Calculated properties

IP5Sr8(121) surface (I-4) | r2SCAN+rVV10 (remark: may be polar) | surface energy γ: 0.80 J/m2
ordered Sr0.75Ca0.25O(010) surface (Cmmm) | r²SCAN | surface energy γ: 0.64 J/m2
ordered Mg0.75Hg0.25O(210) surface (Pmn2_1) | r²SCAN | surface energy γ: 1.16 J/m2
Cu3Pd4(30-1) surface (C2/m) | r²SCAN (remark: perhaps lowered by a distortion) | surface energy γ: 1.65 J/m2
Cu4HoNi(201) surface (Cmmm), spin-unpolarized | r²SCAN | surface energy γ: 1.62 J/m2
Ag2Cu2O3(100) surface (I4_1/amd) | r²SCAN | surface energy γ: 0.96 J/m2
NaCl-type scandium bismuthide(100) surface | r²SCAN | surface energy γ: 0.53 J/m2
IrNiSi(111) surface (F-43m), spin-unpolarized | r²SCAN | surface energy γ: 2.08 J/m2
MoNb2Ti3(010) surface (C2/m) | r²SCAN | surface energy γ: 2.15 J/m2
Co3Ga2Y(0001) surface (P6/mmm) | r²SCAN | surface energy γ: 1.79 J/m2
ZnTaO3 (P-1), (10-1) surface | r²SCAN | surface energy γ: 0.62 J/m2
SnTa3(100) surface (Pm-3n) | r²SCAN | surface energy γ: 2.26 J/m2
GaC3NH12(05-51) surface (R3m) | r2SCAN+rVV10 | surface energy γ: 0.12 J/m2
GdSi3Zn(112) surface (I4mm) | r2SCAN+rVV10 | surface energy γ: 0.88 J/m2
Sc5Se4S (I4/m), (310) surface | PBEsol | surface energy γ: 0.53 J/m2
KLaTa2O7 (Amm2), (102) surface | r²SCAN | surface energy γ: 0.93 J/m2